Calculated properties

Compound  Symmetry  Case  Method  Remark  Result
InP  F-43m  ordered alloy with B on 1 of 8 In sites, neutral In7BP8 cell of symmetry F-43m, in shear on (111) along [11-2], other stresses relaxed  r2SCAN  not checked against measurements; earlier instabilities weren't tested  change in the ideal shear strength from the pure host's -7.6 %
indium gallium oxide (amorphous, 1 In per 2 Ga)  -  O atom (bonded to 2 In and 1 Ga; 3.66 Å from the defect) at an O vacancy holding two H (charge +2; as one H on metal and a hydroxyl; the missing O was bonded to 2 In and 1 Ga; nearest metals Ga at 1.9 Å, In at 2.3 Å, In at 2.4 Å, In at 3.4 Å and Ga at 3.5 Å)  HSE06 on r2SCAN geometries  such values missed their lab check; a learned potential made the glass; includes a lasting rearrangement of the glass  quadrupole coupling C_Q of ¹⁷O 5.87 MHz
amorphous multicomponent oxide with In, Ga and Zn cations in a mole ratio of 2:3:1  -  O atom (bonded to 2 In, 1 Ga and 1 Zn at 1.90 to 2.47 Å), melt-quench model no. 8, without defects  LAK on r2SCAN geometries  such values missed their lab check; a learned potential made the glass  quadrupole coupling C_Q of ¹⁷O -2.93 MHz
wurtzite AlN  -  complex of Zn substituting for Al and Ti substituting for Al, charge -1, spin 1/2, about Cs symmetry, nucleus: N with 2 Al at 1.84 Å, 1 Ti at 1.90 Å and 1 Zn at 2.05 Å, 1.9 Å from the atom with the most spin  DD-PBE0 on HSE06 geometries  -  isotropic ¹⁴N hyperfine coupling a -3.59 MHz; axial ¹⁴N hyperfine coupling b (A∥ = a + 2b) -0.42 MHz; quadrupole coupling eQVzz/h of ¹⁴N -1.23 MHz; net spin on the atom (in its Voronoi cell) -0.009 electrons
hydrogen-passivated Si(100)-2×1 surface with one hydrogen atom on each dimer atom  -  etch step (*Si)SiI3 + I2(g) → *SiI + SiI4(g) (I2 breaking the last Si-Si back bond; once the site has reacted with 2 HI), A_cell = 1.18 nm²  HSE06-D3(BJ)//r2SCAN+rVV10  its k-points omit Γ, so the gap may be too wide  computed gap of the thin slab with its surface states (before the step) 2.22 eV; highest occupied level of the slab (before the step, relative to vacuum) -5.78 eV; lowest unoccupied level of the slab (before the step, relative to vacuum) -3.56 eV
GaAl7N8  Cm  vanadium (V, which isn't a vacancy) on Al's site, an ordered alloy, on the 4b site with 4 N neighbours at a mean 1.89 Å  HSE06  -  distance from the V atom to its nearest neighbour, N (charge -1) 2.04 Å; displacement of the V atom from the lattice site (charge -1) 0.07 Å
hydroxyl-terminated hexagonal La2O3(0001) with a surface OH density of 10.0 nm⁻²  -  surface O atom (bonded to H and 3 La, and to Zr of the adsorbate; donating an H bond to N; 0.1 Å below the adsorbate-free surface's top heavy atom) beside the adsorbed product of the step O-H* + Zr(NMe2)4 → O-Zr(NMe2)3* + HNMe2, coverage = 0.83/nm2  r2SCAN ΔSCF on r2SCAN+rVV10 geometries  its lab check passed, but had no case like this; one of several forms of this termination; the surface is metastable, as it has a lower form; the substrate's O line converged slowly; the product may have lower forms; a little less sure, as it converged slowly  core-level O 1s binding-energy shift (relative to the substrate's own line) 2.06 eV; final-state (screening) part of the O 1s shift (relative to the substrate's own line) 1.08 eV
C  Fd-3m, no. 227  complex of a substitutional N atom and a substitutional As atom, charge +1, spin 1/2, about Cs symmetry, nucleus: C with 4 C at 1.53 to 1.54 Å, 3.71 Å from the atom with the most spin, mean of 2 alike  DD-PBE0 on HSE06 geometries  -  isotropic ¹³C hyperfine coupling a 12.9 MHz; axial ¹³C hyperfine coupling b (A∥ = a + 2b) 1.31 MHz; net spin on the atom (in its Voronoi cell) 0.010 electrons
F- and NH-bearing β-Si3N4(0001) (6.0 and 6.0 per nm² respectively)  -  one impact of a neutral 50 eV Ar atom, incident along the surface normal, aim point 0.1 Å from the topmost Si, trajectory 0.93 Å from F (1.1 Å above the top) and 0.10 Å from Si (0.1 Å below the top), T = 0 K, depth measured down from the topmost host atom (negative above)  r2SCAN molecular dynamics  one trajectory, not a mean  gain in potential energy (at 26.1 fs) 20.28 eV; gain in potential energy (at 39.7 fs) 23.71 eV; gain in potential energy (at 58.6 fs) 28.89 eV; gain in potential energy (at 76.5 fs) 27.54 eV; gain in potential energy (at 93.5 fs) 25.58 eV; gain in potential energy (at 110.2 fs) 21.59 eV
wurtzite AlN with 25% Ca and 25% Sn on the cation sublattice  -  zero stress, single Al24Ca12Sn12N48 SQS, homogeneous polarization switching via the nonpolar h-BN-like phase  LDA  not checked against measurements  switching barrier 169.7 meV per formula unit; energy of the reversed state relative to the start, with the dopants left in place -3.2 meV per formula unit; spontaneous polarization (half the charge switched along c) 110.9 μC/cm²
reaction RhCp(CO)2* → RhCp(CO)* + CO* on Rh(211) precovered with 7.9 NH per nm²  -  slab cell with a surface area of 1.78 nm²  RPBE//rev-vdW-DF2  the barrier may be too high, as the path starts above the reactants' lowest state  energy of the transition state relative to the gas-phase reactant 0.67 eV; energy of the transition state less that on the clean surface, both relative to the gas 3.12 eV
dissociation of adsorbed AlFI2 into AlFI* and I* on Al-terminated ZrAl3(110) (D0₂₃ structure)  -  -  harmonic transition-state theory on rev-vdW-DF2  this method missed its lab check on barriers  log10 of the forward rate constant in s⁻¹ (200 °C) 11.4; log10 of the forward rate constant in s⁻¹ (300 °C) 11.6; log10 of the forward rate constant in s⁻¹ (400 °C) 11.7; log10 of the backward rate constant in s⁻¹ (300 °C, per site at unit coverages) 11.6; log10 of the reaction probability per collision from the gas (300 °C) 0.0